Relaxed structures from a DFT study of HfCp(NMe2)3 adsorbed on aminated monoclinic HfO2(001), with 3.8 bridging NH2 and 3.8 bridging OH per nm²

They can include metastable forms and reference structures, such as a clean host or a free molecule. Learned potentials proposed many of the starting structures, and made any amorphous part.

A slab (C11H47Hf33N11O64), relaxed in r2SCAN+rVV10 with the first 40 atoms held:
166
Lattice="10.179 0 0 0 10.3684 0 0 0 36" pbc="T T F"
H 4.284 1.05 5.001
H 9.373 1.047 5
H 4.287 6.232 5
H 9.374 6.232 5.001
H 3.098 2.048 5.49
H 8.188 2.046 5.488
H 3.101 7.231 5.486
H 8.187 7.23 5.488
N 3.767 1.36 5.815
N 8.857 1.359 5.814
N 3.769 6.543 5.813
N 8.856 6.543 5.814
O 4.429 3.962 6.258
O 9.518 3.962 6.258
O 4.428 9.146 6.258
O 9.518 9.146 6.258
H 0.518 0.019 6.366
H 5.608 0.019 6.365
H 0.519 5.203 6.365
H 5.607 5.203 6.369
O 1.145 0.739 6.639
O 6.234 0.739 6.64
O 1.146 5.925 6.638
O 6.234 5.923 6.642
Hf 2.993 4.974 7.156
Hf 8.082 4.974 7.157
Hf 2.992 10.159 7.157
Hf 8.082 10.158 7.157
Hf 5.071 2.413 7.383
Hf 10.161 2.412 7.382
Hf 5.071 7.597 7.383
Hf 10.16 7.596 7.383
O 1.775 3.385 7.637
O 6.864 3.384 7.637
O 1.775 8.568 7.637
O 6.864 8.569 7.637
O 3.574 1.24 8.471
O 8.664 1.239 8.471
O 3.574 6.424 8.47
O 8.663 6.423 8.471
O 4.038 3.897 8.775
O 9.127 3.897 8.775
O 4.038 9.082 8.775
O 9.128 9.081 8.773
O 0.783 1.688 9.326
O 5.871 1.69 9.329
O 0.782 6.872 9.327
O 5.871 6.874 9.329
Hf 2.463 2.776 9.657
Hf 7.553 2.775 9.658
Hf 2.464 7.959 9.656
Hf 7.554 7.96 9.657
Hf 4.696 0.223 10.11
Hf 9.787 0.223 10.11
Hf 4.698 5.407 10.111
Hf 9.787 5.406 10.11
O 1.318 4.296 10.372
O 6.409 4.297 10.371
O 1.318 9.482 10.37
O 6.409 9.485 10.367
O 3.127 1.333 11.047
O 8.216 1.332 11.048
O 3.127 6.516 11.047
O 8.217 6.516 11.047
O 3.624 3.839 11.333
O 8.713 3.838 11.334
O 3.623 9.023 11.332
O 8.714 9.022 11.326
O 0.339 0.87 12.015
O 5.427 0.869 12.017
O 0.341 6.053 12.013
O 5.428 6.051 12.015
Hf 2.055 4.947 12.271
Hf 7.146 4.948 12.271
Hf 2.055 10.133 12.268
Hf 7.144 10.132 12.266
Hf 4.287 2.403 12.723
Hf 9.375 2.401 12.725
Hf 4.284 7.583 12.721
Hf 9.378 7.586 12.718
O 0.89 3.467 13.039
O 5.981 3.468 13.039
O 5.982 8.645 13.025
O 0.892 8.652 13.035
O 2.709 1.276 13.611
O 7.793 1.278 13.614
O 2.705 6.46 13.614
O 7.802 6.461 13.612
O 3.186 3.938 13.905
O 8.277 3.941 13.907
O 3.186 9.121 13.903
O 8.277 9.124 13.888
O 10.052 7.002 14.749
O 4.958 1.821 14.758
O 10.048 1.815 14.756
O 4.96 6.997 14.752
Hf 1.676 2.756 14.99
Hf 6.767 2.759 14.99
Hf 1.677 7.94 14.99
Hf 6.77 7.935 14.975
Hf 3.752 0.213 15.222
Hf 8.832 0.208 15.223
Hf 3.752 5.394 15.232
Hf 8.843 5.399 15.235
O 0.527 4.45 15.695
O 5.614 4.449 15.702
O 0.521 9.642 15.691
O 5.616 9.636 15.664
H 1.152 -0.001 15.956
H 1.146 5.165 15.998
H 6.237 5.171 15.989
H 6.237 10.349 15.972
O 2.309 1.217 16.137
O 7.398 1.221 16.143
O 2.322 6.413 16.144
O 7.396 6.399 16.137
N 8.062 8.996 16.532
N 2.98 3.818 16.564
N 8.075 3.814 16.562
N 2.979 9.013 16.561
H 8.72 8.289 16.843
H 3.644 3.124 16.887
H 8.755 3.138 16.89
H 3.633 8.313 16.892
H 2.453 4.116 17.377
H 7.552 4.119 17.375
H 2.481 9.35 17.378
H 7.53 9.261 17.36
H 9.998 6.614 17.634
H 5.529 7.923 17.92
H 5.226 0.004 18.143
H 0.159 10.284 18.087
H 0.522 8.143 18.177
H 8.089 1.302 18.467
C 0.147 7.181 18.527
H 0.995 6.612 18.939
C 9.931 0.206 19.045
H 8.39 5.453 19.011
C 5.79 7.915 18.991
H 6.448 7.058 19.145
C 8.749 0.952 19.25
C 5.53 10.274 19.197
N 6.432 9.158 19.389
H 5.988 0.844 19.505
N 9.25 7.328 19.476
H 4.861 7.743 19.556
H 4.606 10.14 19.781
C 8.796 6.004 19.874
Hf 8.297 8.998 20.225
H 9.625 5.402 20.276
C 0.3 10.254 20.312
H 1.196 9.677 20.489
C 8.563 1.094 20.645
H 8.021 6.066 20.64
H 7.742 1.599 21.132
C 9.633 0.437 21.303
N 7.747 8.273 22.048
H 5.7 8.7 22.006
H 9.769 0.361 22.372
H 9.741 7.724 22.437
C 6.458 8.333 22.698
C 8.771 7.776 22.943
H 6.145 7.34 23.055
H 8.535 6.761 23.299
H 6.47 8.998 23.577
H 8.89 8.413 23.834

A slab (C11H47Hf33N11O64), relaxed in r2SCAN+rVV10 with the first 40 atoms held:
166
Lattice="10.179 0 0 0 10.3684 0 0 0 36" pbc="T T F"
H 4.284 1.05 5.001
H 9.373 1.047 5
H 4.287 6.232 5
H 9.374 6.232 5.001
H 3.098 2.048 5.49
H 8.188 2.046 5.488
H 3.101 7.231 5.486
H 8.187 7.23 5.488
N 3.767 1.36 5.815
N 8.857 1.359 5.814
N 3.769 6.543 5.813
N 8.856 6.543 5.814
O 4.429 3.962 6.258
O 9.518 3.962 6.258
O 4.428 9.146 6.258
O 9.518 9.146 6.258
H 0.518 0.019 6.366
H 5.608 0.019 6.365
H 0.519 5.203 6.365
H 5.607 5.203 6.369
O 1.145 0.739 6.639
O 6.234 0.739 6.64
O 1.146 5.925 6.638
O 6.234 5.923 6.642
Hf 2.993 4.974 7.156
Hf 8.082 4.974 7.157
Hf 2.992 10.159 7.157
Hf 8.082 10.158 7.157
Hf 5.071 2.413 7.383
Hf 10.161 2.412 7.382
Hf 5.071 7.597 7.383
Hf 10.16 7.596 7.383
O 1.775 3.385 7.637
O 6.864 3.384 7.637
O 1.775 8.568 7.637
O 6.864 8.569 7.637
O 3.574 1.24 8.471
O 8.664 1.239 8.471
O 3.574 6.424 8.47
O 8.663 6.423 8.471
O 4.038 3.898 8.773
O 9.128 3.897 8.775
O 4.038 9.082 8.775
O 9.128 9.081 8.775
O 0.783 1.688 9.327
O 5.871 1.69 9.329
O 0.782 6.873 9.327
O 5.871 6.875 9.329
Hf 2.464 2.776 9.656
Hf 7.554 2.776 9.658
Hf 2.463 7.96 9.657
Hf 7.553 7.96 9.658
Hf 4.698 0.223 10.11
Hf 9.788 0.223 10.111
Hf 4.698 5.407 10.109
Hf 9.786 5.407 10.111
O 1.318 4.297 10.37
O 6.41 4.3 10.368
O 1.319 9.482 10.372
O 6.41 9.483 10.37
O 3.127 1.332 11.047
O 8.217 1.333 11.048
O 3.128 6.517 11.045
O 8.216 6.518 11.048
O 3.624 3.838 11.328
O 8.713 3.84 11.333
O 3.624 9.024 11.333
O 8.714 9.024 11.334
O 0.343 0.872 12.014
O 5.428 0.866 12.016
O 0.341 6.056 12.013
O 5.427 6.051 12.016
Hf 7.144 4.947 12.27
Hf 2.058 4.951 12.266
Hf 2.058 10.135 12.271
Hf 7.145 10.132 12.271
Hf 4.287 2.401 12.72
Hf 9.374 2.4 12.723
Hf 4.289 7.588 12.722
Hf 9.375 7.585 12.723
O 0.887 3.474 13.039
O 5.984 3.46 13.03
O 5.986 8.646 13.033
O 0.892 8.652 13.036
O 2.711 1.28 13.614
O 7.797 1.274 13.614
O 2.712 6.465 13.608
O 7.797 6.458 13.614
O 3.188 3.944 13.892
O 8.275 3.937 13.904
O 3.19 9.13 13.907
O 8.277 9.121 13.907
O 4.959 1.817 14.756
O 10.046 1.815 14.752
O 4.961 7.004 14.756
O 10.05 6.997 14.75
Hf 1.673 2.763 14.981
Hf 6.769 2.754 14.988
Hf 1.676 7.939 14.981
Hf 6.769 7.936 14.99
Hf 3.747 0.218 15.238
Hf 8.839 0.209 15.232
Hf 3.754 5.396 15.224
Hf 8.841 5.393 15.229
O 0.52 4.447 15.708
O 5.622 4.448 15.671
O 0.517 9.625 15.698
O 5.61 9.628 15.683
H 1.149 5.17 15.984
H 6.235 5.166 15.981
H 6.23 10.343 15.985
H 1.141 10.352 15.974
O 2.276 1.209 16.127
O 7.403 1.223 16.143
O 2.293 6.393 16.125
O 7.406 6.403 16.145
N 2.988 3.807 16.533
N 8.072 3.823 16.567
N 2.98 8.996 16.56
N 8.064 9.005 16.566
H 3.682 3.144 16.864
H 8.728 3.129 16.909
H 3.661 8.314 16.878
H 8.726 8.313 16.895
H 2.533 4.173 17.364
H 7.554 4.153 17.372
H 2.449 9.274 17.377
H 7.542 9.318 17.377
H 5.073 1.194 17.615
H 4.415 6.221 17.712
H 1.541 1.834 18.196
H 3.486 0.883 18.352
H 5.345 4.941 18.514
C 4.529 1.09 18.575
H 2.258 6.864 18.565
H 6.663 2.598 18.715
C 4.684 5.79 18.698
H 0.55 4.254 18.778
H 4.968 0.205 19.067
C 1.386 2.234 19.19
H 5.256 6.573 19.22
N 4.678 2.281 19.378
N 3.504 5.398 19.436
C 0.874 3.515 19.498
C 6.093 2.505 19.65
C 2.591 6.52 19.554
H 1.711 6.251 20.141
H 3.076 7.37 20.059
H 6.531 1.661 20.205
H 6.244 3.408 20.245
Hf 3.315 3.535 20.269
C 1.7 1.586 20.412
H 2.125 0.598 20.513
C 0.883 3.665 20.905
C 1.39 2.468 21.471
H 0.562 4.535 21.459
N 4.255 3.883 22.045
H 4.342 5.973 21.999
H 4.356 1.815 22.415
H 1.524 2.276 22.525
C 4.569 5.146 22.673
C 4.572 2.767 22.91
H 5.636 5.205 22.939
H 5.64 2.76 23.179
H 4.001 5.297 23.605
H 4 2.793 23.852

A slab (C11H47Hf33N11O64), relaxed in r2SCAN+rVV10 with the first 40 atoms held:
166
Lattice="10.179 0 0 0 10.3684 0 0 0 36" pbc="T T F"
H 4.284 1.05 5.001
H 9.373 1.047 5
H 4.287 6.232 5
H 9.374 6.232 5.001
H 3.098 2.048 5.49
H 8.188 2.046 5.488
H 3.101 7.231 5.486
H 8.187 7.23 5.488
N 3.767 1.36 5.815
N 8.857 1.359 5.814
N 3.769 6.543 5.813
N 8.856 6.543 5.814
O 4.429 3.962 6.258
O 9.518 3.962 6.258
O 4.428 9.146 6.258
O 9.518 9.146 6.258
H 0.518 0.019 6.366
H 5.608 0.019 6.365
H 0.519 5.203 6.365
H 5.607 5.203 6.369
O 1.145 0.739 6.639
O 6.234 0.739 6.64
O 1.146 5.925 6.638
O 6.234 5.923 6.642
Hf 2.993 4.974 7.156
Hf 8.082 4.974 7.157
Hf 2.992 10.159 7.157
Hf 8.082 10.158 7.157
Hf 5.071 2.413 7.383
Hf 10.161 2.412 7.382
Hf 5.071 7.597 7.383
Hf 10.16 7.596 7.383
O 1.775 3.385 7.637
O 6.864 3.384 7.637
O 1.775 8.568 7.637
O 6.864 8.569 7.637
O 3.574 1.24 8.471
O 8.664 1.239 8.471
O 3.574 6.424 8.47
O 8.663 6.423 8.471
O 4.038 3.897 8.775
O 9.128 3.897 8.775
O 4.039 9.082 8.774
O 9.128 9.081 8.774
O 0.782 1.691 9.327
O 5.872 1.69 9.328
O 0.782 6.874 9.329
O 5.871 6.875 9.328
Hf 2.464 2.776 9.657
Hf 7.554 2.776 9.657
Hf 2.464 7.96 9.656
Hf 7.553 7.961 9.657
Hf 4.699 0.223 10.111
Hf 9.788 0.223 10.109
Hf 4.698 5.407 10.11
Hf 9.787 5.407 10.111
O 1.32 4.298 10.371
O 6.409 4.298 10.37
O 1.322 9.486 10.366
O 6.411 9.485 10.369
O 3.128 1.334 11.047
O 8.218 1.333 11.048
O 3.128 6.518 11.047
O 8.218 6.518 11.046
O 3.625 3.84 11.333
O 8.714 3.839 11.332
O 3.626 9.024 11.33
O 8.716 9.024 11.328
O 0.341 0.869 12.015
O 5.43 0.871 12.017
O 0.339 6.051 12.016
O 5.431 6.054 12.012
Hf 2.056 4.948 12.271
Hf 7.147 4.949 12.268
Hf 2.058 10.133 12.267
Hf 7.149 10.136 12.27
Hf 4.287 2.404 12.723
Hf 9.378 2.401 12.724
Hf 4.289 7.585 12.719
Hf 9.379 7.59 12.718
O 0.892 3.468 13.038
O 5.979 3.473 13.039
O 0.902 8.642 13.022
O 5.987 8.648 13.028
O 2.708 1.277 13.612
O 7.797 1.282 13.616
O 2.713 6.46 13.611
O 7.803 6.463 13.609
O 3.187 3.939 13.906
O 8.277 3.94 13.901
O 3.192 9.123 13.9
O 8.284 9.131 13.896
O 4.956 1.824 14.756
O 10.051 1.821 14.755
O 4.965 6.998 14.752
O 10.056 7.003 14.754
Hf 1.68 2.757 14.993
Hf 6.764 2.762 14.991
Hf 1.686 7.937 14.978
Hf 6.772 7.942 14.974
Hf 3.753 0.214 15.224
Hf 8.834 0.224 15.238
Hf 3.754 5.396 15.232
Hf 8.849 5.395 15.221
O 0.528 4.452 15.696
O 5.614 4.454 15.708
O 0.527 9.625 15.664
O 5.615 9.636 15.673
H 1.147 5.169 16
H 6.24 5.174 15.991
H 1.143 10.346 15.964
H 6.237 10.352 15.979
O 2.315 1.22 16.141
O 7.381 1.227 16.141
O 2.321 6.411 16.141
O 7.412 6.404 16.135
N 8.066 9 16.528
N 2.98 3.821 16.567
N 8.079 3.826 16.559
N 2.985 9.008 16.56
H 8.746 8.299 16.793
H 3.644 3.128 16.893
H 8.752 3.142 16.885
H 3.641 8.309 16.889
H 2.459 4.132 17.379
H 7.555 4.125 17.374
H 7.561 9.235 17.38
H 2.484 9.338 17.378
H 9.675 1.267 17.578
H 5.599 7.58 17.973
H 0.404 8.19 17.988
H 0.502 10.336 18.238
H 8.52 6.519 18.34
H 5.346 10.025 18.276
C 10.115 0.855 18.511
H 0.645 1.622 18.859
C 0.04 7.824 18.938
H 7.856 2.224 19.025
C 5.843 7.549 19.048
C 9.145 6.927 19.124
H 6.438 6.653 19.219
C 5.673 9.901 19.319
N 9.099 0.57 19.491
N 6.542 8.742 19.471
H 6.178 0.454 19.618
H 4.891 7.437 19.591
C 8.434 1.809 19.866
H 4.766 9.8 19.936
H 9.168 2.573 20.167
C 0.559 8.165 20.211
Hf 8.41 9.133 20.22
H 1.379 8.842 20.403
C 8.999 6.706 20.515
H 7.755 1.65 20.705
H 8.254 6.082 20.986
C 9.987 7.468 21.188
N 7.867 9.75 22.082
H 5.925 8.974 22.165
H 10.131 7.519 22.257
H 9.756 0.264 22.353
C 6.658 9.453 22.817
C 8.852 0.029 22.924
H 6.206 0.001 23.228
H 8.47 0.976 23.333
H 6.848 8.781 23.669
H 9.145 9.769 23.78

A slab (C11H47Hf33N11O64), relaxed in r2SCAN+rVV10 with the first 40 atoms held:
166
Lattice="10.179 0 0 0 10.3684 0 0 0 36" pbc="T T F"
H 4.284 1.05 5.001
H 9.373 1.047 5
H 4.287 6.232 5
H 9.374 6.232 5.001
H 3.098 2.048 5.49
H 8.188 2.046 5.488
H 3.101 7.231 5.486
H 8.187 7.23 5.488
N 3.767 1.36 5.815
N 8.857 1.359 5.814
N 3.769 6.543 5.813
N 8.856 6.543 5.814
O 4.429 3.962 6.258
O 9.518 3.962 6.258
O 4.428 9.146 6.258
O 9.518 9.146 6.258
H 0.518 0.019 6.366
H 5.608 0.019 6.365
H 0.519 5.203 6.365
H 5.607 5.203 6.369
O 1.145 0.739 6.639
O 6.234 0.739 6.64
O 1.146 5.925 6.638
O 6.234 5.923 6.642
Hf 2.993 4.974 7.156
Hf 8.082 4.974 7.157
Hf 2.992 10.159 7.157
Hf 8.082 10.158 7.157
Hf 5.071 2.413 7.383
Hf 10.161 2.412 7.382
Hf 5.071 7.597 7.383
Hf 10.16 7.596 7.383
O 1.775 3.385 7.637
O 6.864 3.384 7.637
O 1.775 8.568 7.637
O 6.864 8.569 7.637
O 3.574 1.24 8.471
O 8.664 1.239 8.471
O 3.574 6.424 8.47
O 8.663 6.423 8.471
O 4.039 3.898 8.774
O 9.128 3.897 8.773
O 4.038 9.082 8.775
O 9.127 9.081 8.775
O 0.783 1.689 9.327
O 5.872 1.689 9.328
O 0.782 6.874 9.327
O 5.871 6.874 9.328
Hf 2.464 2.776 9.657
Hf 7.553 2.776 9.657
Hf 2.464 7.96 9.656
Hf 7.553 7.96 9.658
Hf 4.698 0.223 10.111
Hf 9.787 0.223 10.11
Hf 4.698 5.407 10.11
Hf 9.787 5.407 10.11
O 1.32 4.3 10.367
O 6.409 4.299 10.37
O 1.319 9.482 10.37
O 6.409 9.483 10.371
O 3.128 1.333 11.047
O 8.216 1.333 11.048
O 3.127 6.518 11.047
O 8.217 6.518 11.046
O 3.625 3.84 11.331
O 8.714 3.839 11.328
O 3.624 9.024 11.332
O 8.714 9.024 11.333
O 0.34 0.869 12.012
O 5.431 0.871 12.015
O 0.339 6.054 12.015
O 5.429 6.055 12.015
Hf 2.055 4.948 12.268
Hf 7.148 4.951 12.269
Hf 2.056 10.134 12.269
Hf 7.147 10.135 12.271
Hf 4.29 2.403 12.722
Hf 9.375 2.401 12.719
Hf 4.285 7.586 12.721
Hf 9.378 7.588 12.722
O 0.895 3.461 13.026
O 5.983 3.469 13.037
O 0.894 8.653 13.037
O 5.979 8.655 13.035
O 2.712 1.277 13.611
O 7.797 1.28 13.616
O 2.705 6.461 13.613
O 7.8 6.467 13.61
O 3.187 3.939 13.899
O 8.282 3.945 13.895
O 3.187 9.124 13.904
O 8.277 9.129 13.903
O 10.053 1.812 14.745
O 4.962 1.818 14.758
O 4.954 7.005 14.75
O 10.052 7.006 14.757
Hf 1.679 2.751 14.979
Hf 6.771 2.762 14.99
Hf 1.68 7.942 14.988
Hf 6.763 7.942 14.98
Hf 3.755 0.212 15.229
Hf 8.838 0.217 15.234
Hf 3.752 5.395 15.224
Hf 8.84 5.399 15.229
O 0.532 4.449 15.672
O 5.61 4.455 15.685
O 0.524 9.632 15.696
O 5.614 9.633 15.703
H 1.152 5.163 15.976
H 6.238 5.174 15.977
H 1.145 10.351 15.99
H 6.237 10.355 15.991
O 2.317 1.221 16.139
O 7.396 1.22 16.146
O 2.32 6.407 16.146
O 7.372 6.397 16.125
N 8.079 3.821 16.533
N 2.988 3.812 16.552
N 2.982 9.005 16.565
N 8.074 8.993 16.555
H 8.756 3.129 16.833
H 3.65 3.109 16.86
H 3.643 8.31 16.89
H 8.757 8.311 16.862
H 2.471 4.101 17.375
H 7.615 4.13 17.385
H 2.455 9.312 17.375
H 7.549 9.271 17.375
H 9.907 1.373 17.602
H 0.028 6.499 17.58
H 0.586 2.838 18.116
H 5.428 3.805 18.216
H 8.566 6.332 18.25
C 0.133 1.914 18.479
C 9.62 6.43 18.515
H 1.88 5.653 18.698
H 6.449 2.494 18.821
H 6.003 6.145 18.822
H 0.93 1.271 18.885
H 8.164 0.458 18.988
H 9.763 7.399 19.026
C 5.975 3.439 19.098
N 10.074 5.316 19.319
N 9.27 2.186 19.44
N 6.97 4.404 19.527
C 1.31 5.446 19.615
C 6.37 5.703 19.762
C 8.626 0.957 19.853
H 5.229 3.245 19.886
H 1.708 4.53 20.06
H 7.1 6.405 20.18
H 9.339 0.247 20.304
Hf 8.833 4 20.268
H 1.516 6.277 20.31
H 5.522 5.648 20.462
H 7.835 1.148 20.582
C 10.133 4.291 22.444
H 1.009 4.511 22.387
H 9.21 6.319 22.434
H 10.087 2.066 22.495
C 9.553 3.004 22.508
C 9.087 5.247 22.477
H 7.42 2.368 22.633
C 8.15 3.162 22.573
C 7.863 4.549 22.557
H 6.879 4.991 22.591
